[DFT (PBEsol)] RuCo₆ (C2/m, no. 12), Al replacing Co (Al_Co) (next to 10 Co and 2 Ru), Al doping level: 16.7% (remark: doubtful): a = 7.886 angstrom, unit-cell parameter b = 3.547 angstrom, lattice parameter c = 5.616 angstrom, doped-site bond distance d_avg, averaged over the 12 nearest neighbours = 2.530 angstrom, volumetric strain based on volume per atom = 3.111 %
[PBE+D3(BJ)] ordered SnS₁.₂₅Se₀.₇₅ (P1, no. 1), Sb replacing Se (Sb_Se) (site 1 of 3), sublattice concentration 1/6: a = 3.727 angstrom, unit-cell parameter b = 6.392 angstrom, lattice parameter c = 12.54 angstrom, doped-site bond distance d_avg, averaged over the 3 nearest neighbours = 2.988 angstrom, volumetric strain based on volume per atom = 0.221 %